nitrogen impurity at the CSL Σ3 (112)[1-10] symmetric tilt boundary in face-centred cubic rhodium, ground-state solute position, one solute per 0.71 nm² of boundary; r2SCAN; shortest N-Rh distance from the solute 1.95 Å; net Bader charge of the N solute -0.85 e; Voronoi polyhedral volume of the N solute atom 10.1 Å3
clean (0001) facet of Ru, bis(cyclopentadienyl)ruthenium adsorbed on a full inhibitor layer of acetylacetone (enol) (bound by Hacac → C5H7O2* + ½ H2; 2.5 per nm²), supercell area of 1.57 nm²; rev-vdW-DF2//r²SCAN+rVV10 (remark: not checked against measurements); E_ads of the molecule (negative = bound) -0.71 eV
hydroxylated bixbyite Y2O3(111), with 3.1 bridging OH per nm², reaction O-H* + MoO2Cl2 → O-MoO2Cl* + HCl (first ligand exchange), 1.94 nm² cell; r²SCAN+rVV10; net Bader charge of the reacting O atom at the saddle point -1.16 e; net Bader charge of the reacting H atom at the saddle point 0.57 e; net Bader charge of the reacting Mo atom at the saddle point 2.59 e; net Bader charge of the reacting Cl atom at the saddle point -0.70 e
methyl-functionalized amorphous SiO2 (model of SiOCH) with 2.8 Si-CH3/nm² and 1.4 OH/nm², RuO4 adsorbed on a full inhibitor layer of acetic acid (bound by AcOH + OH* → C2H3O2* + H2O; 0.7 per nm²), 1.45 nm² supercell, gas pressure 10 Pa; transition-state theory on optB88-vdW//r²SCAN+rVV10 (remark: not checked against measurements; one patch of a glass that a learned potential made; the slab may have a lower form; with estimated vibrations); log10 of the equilibrium site occupancy (fraction of sites) by the intact molecule at 250 °C, neglecting reactions -5.5
pair of neutral F and Fe atoms in vacuum, lowest-energy state found, zero impact parameter, as a function of c.m. collision energy; scalar-relativistic r²SCAN (remark: not checked against measurements); apsis of the collision at 1 eV 1.292 Å; apsis of the collision at 3 eV 1.248 Å; apsis of the collision at 10 eV 1.144 Å; apsis of the collision at 30 eV 0.987 Å; apsis of the collision at 100 eV 0.755 Å; apsis of the collision at 300 eV 0.564 Å
aminated monoclinic HfO2(001), with 3.8 bridging NH2 and 3.8 bridging OH per nm², etch step *Hf + *NH2 + HF(g) → *Hf-F + NH3(g) (HF turning NH2 into NH3), cell area 1.06 nm²; RPBE//r²SCAN+rVV10 (remark: not checked against measurements; the surface is metastable, as it has a lower form); adsorption energy E_ads prior to reaction, with negative values for exothermic adsorption 0.08 eV; energy change of reaction, separated reactants to products after desorption -0.80 eV; overall reaction energy at the most favorable site found, separated reactants to separated products -1.26 eV; final-state energy before desorption, relative to the separated reactants -1.14 eV
w-aluminum nitride, Ce on the Al site, direction-averaged, q = +1, n_def = 1e20 cm⁻³, carrier-phonon scattering not included; HSE06 (partly with r²SCAN force constants) + T-matrix and Boltzmann transport (remark: the same calculation in r2SCAN missed its lab check on dopants that give free carriers); κ_lat at 300 K with the defects modeled as pure mass disorder 132 W m⁻¹ K⁻¹
Li13Sn5 (P-3m1), r2SCAN structure; PBEsol; ballistic-limit conductance per cross-sectional area, current crossing the (0001) plane 0.213 ×10¹⁵ S/m²; ballistic-limit conductance per cross-sectional area, current crossing the (10-10) plane 0.332 ×10¹⁵ S/m²; ballistic-limit conductance per cross-sectional area, current crossing the (11-20) plane 0.329 ×10¹⁵ S/m²; ballistic-limit conductance per cross-sectional area, current crossing the (10-11) plane 0.323 ×10¹⁵ S/m²
Ru2Si (Pnma), Si_Ru–V_Ru defect complex; r2SCAN (remark: not checked against measurements); pairing energy (isolated defects minus complex) for Ru vacancy and Si on Ru's site 0.32 eV
beta-silicon nitride, C in an interstitial position, net magnetization 1 μB (q = -1), 0 μB (q = -2), metastable geometry for q = -1; HISS; offset ΔQ of the potential energy curve minima for charge states -1 and -2 2.86 amu^½ Å; largest atomic displacement between the -1 and -2 charge states 0.48 Å
near-interface H interstitial in the o-Hf0.5Zr0.5O2(100)/a-SiO2 stack, 4.0 Å into the orthorhombic Hf0.5Zr0.5O2 from interface 2, bonded to 1 O at charge +1, bonded to 2 Hf + 1 Zr at charge -1; HSE06 (remark: one site in one model); total spin magnetization in charge state +1 0.00 μ_B; length of the shortest bond formed by the H atom, with O, charge state +1 0.966 Å; IAO atomic charge of H for the defect in charge state +1 0.36 e
gas-phase dissociation SiF2(NMe2) → SiF(NMe2) + F; CCSD(T)//ωB97X-D3(BJ) (remark: not checked against measurements); bond dissociation energy at 0 K 4.46 eV
monocation [Ga(S2O3)(H2O)5]⁺ in water solution, octahedral, singlet, ligand bound by 1 S; ligand, in any protonation state: thiosulfate; B3LYP-D4/C-PCM with 12 explicit outer waters; average Ga–S(ligand) bond length 2.374 Å; average gallium–water bond length 2.038 Å; number of H-bonds donated to outer-shell waters 8; number of H-bonds accepted by the solute from the outer waters 5
gaseous Mo(MeCp)(CO)(NO), name: carbonyl(methylcyclopentadienyl)(nitrosyl)molybdenum; binary-encounter-Bethe (BEB) theory on Hartree-Fock orbitals with an ωB97M-V threshold (remark: not checked against measurements; its ionization threshold is unsure; Hartree-Fock's electronic state may differ from DFT's); 50 eV total electron ionisation (EI) cross-section 22.0 Å²; 70 eV total electron ionisation (EI) cross-section 23.7 Å²; 100 eV total electron ionisation (EI) cross-section 23.4 Å²; 200 eV total electron ionisation (EI) cross-section 19.0 Å²; 500 eV total electron ionisation (EI) cross-section 11.4 Å²; 1000 eV total electron ionisation (EI) cross-section 6.97 Å²
Si(001)-(2×1):H surface (termination intact outside the sites involved), band of the wag of SiH2 bonded to two Si (mixed with the twist of SiH2 bonded to two Si; one mode per cell) at the reacting site after the step Si2H6(g) → Si2H5* + H* (at the two atoms of one dimer (bare Si and bare Si)), simulation cell of 2.4 nm²; PBEsol (remark: not checked against measurements; the product may have lower forms; rough, from few k-points); infrared intensity per cell, sum of the two in-plane polarizations 190 km/mol
CO2* → CO* + O* on Mo(321); RPBE//rev-vdW-DF2 (remark: not checked against measurements); ΔE_rxn (species adsorbed separately) -1.24 eV
elementary step *SiCl3N(CH3)2 → *SiCl2N(CH3)2 + *Cl on the Si/Ti-terminated (131) facet of TiSi2 (C54 structure, a < b < c); optB88-vdW//rev-vdW-DF2 (remark: not checked against measurements); ΔE_rxn (species adsorbed separately) -2.16 eV
4H-silicon carbide, O on the C site adjacent to O in an interstitial position, 4H polytype, charge +2, Cs symmetry, local vibrational mode: the 2nd highest of 2, in a phonon gap; r2SCAN; mode localization (kinetic energy fraction) on the defect's O atom closest to Si 0.52; kinetic energy fraction of the mode localized on a C neighbor at 1.46 Å from the defect O 0.07; fraction of the mode's kinetic energy on a Si atom 1.80 Å from the defect's O atom (larger fraction of 2 such atoms) 0.05; squared amplitude of the normalised mass-weighted eigenvector on a Si atom 1.80 Å from the defect O, smaller of 2 such values 0.05; mode localization (kinetic energy fraction) on the defect's O atom closest to C 0.04; angle between the c axis and the displacement of the defect O atom closest to Si 39 deg
amorphous InGaZnO4 with a low mass density of 5.24 g cm⁻³, O atom (bonded to 2 Ga and 1 Zn at 1.83 to 2.04 Å), sample 6, generated by quenching, no defect introduced; r²SCAN with semicore states (remark: such values missed their lab check; a learned potential made the glass); ¹⁷O quadrupolar coupling constant C_Q 5.19 MHz
a free-standing (001) film of 6 cation layers cut from θ (C2/m) Al2O3, indexed on a 11.8 × 2.9 × 5.6 Å cell, at +2% biaxial strain, bare; one-shot HSE06 on r²SCAN+rVV10 orbitals and geometries (remark: not checked against measurements; the k-mesh can miss a band edge); two-surface average ionization energy (IE) 9.21 eV; mean electron affinity of the two faces 4.28 eV; calculated bandgap energy (counting any surface states) 4.9 eV
gaseous [CH3][N]1[SiH]2[N]([CH3])[C]12[CH3], N2 bath gas at 100 Pa, reactant at 10 Pa; unimolecular rate theory on PBE0-D3(BJ) (remark: the same calculation in ωB97M-V missed its lab check on main-group rates; faster routes may be missing); log10(k_max / s⁻¹) for total one-step unimolecular decomposition at 100 °C, with k_max an upper bound -20.0; log10(k_max / s⁻¹) for total one-step unimolecular decomposition at 200 °C, with k_max an upper bound -11.8; log10(k_max / s⁻¹) for total one-step unimolecular decomposition at 300 °C, with k_max an upper bound -6.5; log10(k_max / s⁻¹) for total one-step unimolecular decomposition at 400 °C, with k_max an upper bound -2.7; temperature at which the upper bound on the total single-step unimolecular decomposition rate constant reaches 0.01 s⁻¹ 425 °C
HfZrO4 (P-1), Si on O's site, an ordered alloy, on the 2i site with 1 Hf + 2 Zr + 1 O neighbours at a mean 2.20 Å; HSE06; distance between Si and its nearest neighbor O in the +6 charge state 1.70 Å; Si off-site displacement, q = +6 1.95 Å; distance between Si and its nearest neighbor O in the +4 charge state 1.66 Å; Si off-site displacement, q = +4 1.37 Å; distance between Si and its nearest neighbor O in the +2 charge state 1.71 Å; Si off-site displacement, q = +2 1.38 Å
gas-phase dissociative electron attachment e⁻ + HMe-amd → CH3NCCH3 + NHMe⁻, parent molecule: N,N'-dimethylacetamidine; B2GP-PLYP-D3(BJ)//ωB97X-D3(BJ) (remark: not checked against measurements); thermodynamic threshold (T = 0 K) 3.45 eV
pair of neutral Cl and Cu atoms in vacuum, lowest state found, referenced to the free atoms; scalar-relativistic Hartree-Fock (remark: not checked against measurements); E_int at R = 1.1 Å 39.91 eV; E_int at R = 1.2 Å 25.34 eV; E_int at R = 1.3 Å 15.56 eV; E_int at R = 1.4 Å 8.996 eV; E_int at R = 1.5 Å 4.629 eV; E_int at R = 1.6 Å 1.773 eV
gaseous IrH(CO), name: carbonylhydridoiridium; PBE0-D3(BJ)//ωB97X-D3(BJ) (remark: not checked against measurements; includes a large, rough spin-orbit shift); AEA 1.99 eV
C (Fd-3m), La on C's site, charge +1, no free-carrier scattering, 1e20 defects/cm³; r²SCAN + T-matrix and Boltzmann transport (remark: this method missed its lab check on dopants that give free carriers); κ_lat at 300 K with the defects modeled as pure mass disorder 512 W m⁻¹ K⁻¹; κ_lat at 300 K with the defect modeled as a pure force-constant perturbation 766 W m⁻¹ K⁻¹
SiCH3* + H* → CH4* + Si* on the Si-terminated IrSi(011) surface (b < a < c); optB88-vdW//rev-vdW-DF2 (remark: not checked against measurements); ΔE_rxn (species adsorbed separately) 0.26 eV
clean (110) facet of W, HfCl4 adsorbed on a full inhibitor layer of 1,2-ethanedithiol (bound by ethanedithiol → C2H4* + 2 S* + H2; 2.0 per nm²), less one molecule per cell,, 1.48 nm² supercell, gas pressure 10 Pa; transition-state theory on rev-vdW-DF2//r²SCAN+rVV10 (remark: not checked against measurements; with estimated vibrations); log10 of the equilibrium site occupancy (fraction of sites) by the intact molecule at 250 °C, neglecting reactions 0.0
an O vacancy near the interface of amorphous Al2O3 on amorphous InGaZn4O7, 0.4 Å into the amorphous Al2O3 from interface 2, at a site bonded to 2 Al + 1 In; r2SCAN (remark: one site in one model; one charge is only metastable; the same calculation in HSE06 missed its lab check); E(+1/0) − EV, with EV of amorphous InGaZn4O7 1.38 eV
gallium arsenide (F-43m), As primary knock-on atom (PKA), 144-atom simulation box at 0 K, 4 bonded Ga neighbours, knock-on along [0.32 -0.48 1] at 26° to the direction towards one of them, Ga atom 2.2 Å forward along the recoil axis and 1.1 Å off it; r²SCAN molecular dynamics (remark: not checked against measurements; from the kinematics of one head-on collision with a free atom); minimum incident Xe ion energy to transfer the threshold displacement energy (any surviving defect) 17.7 eV; threshold electron energy for any lasting knock-on damage 402 keV
O vacancy in amorphous In–Ga–Zn–O with a cation ratio In:Ga:Zn of 2:1:2, site average, EF at the conduction-band edge, referenced to ½O2; HSE06 (relaxed in HSE06) (remark: a learned potential made the glass; not checked against measurements; some of its traps are shallow in r2SCAN, and may ionise in a larger cell); formation energy in charge state 0 3.46 eV
Cu (Fm-3m), Si-P pair (Si on Cu's site and P on Cu's site), 108-site supercell, 4.40 Å apart, on lattice sites 4.37 Å apart, sharing 2 host neighbours; RPBE on rescaled r²SCAN geometries (remark: the same calculation in r2SCAN missed its lab check on indium's pairs in Cu and Ag); binding energy Eb (positive values indicate an attractive interaction) 0.010 eV